| compound | symmetry | method | result |
|---|---|---|---|
| NaBeF3 | C2/c | r2SCAN+rVV10 | formation energy from the elements -3.31 eV atom⁻¹ |
| NaBP2O7 | P21/c | r2SCAN+rVV10 | formation energy from the elements -2.45 eV atom⁻¹ |
| monoclinic TlIr$_2$O$_4$ | P2/m, No. 10 | vdW-DF3-opt2 | theoretical density 10.00 g/cm^3; decomposition energy ΔE$_d$ (compound minus competing phases) 193 meV atom⁻¹; density of states at the Fermi energy 0.62 per eV per atom |
| cubic Zr$_4$Sb$_3$ | I$\bar{4}$3d, No. 220 | r2SCAN | mean atomic volume 23.0 Å³/atom |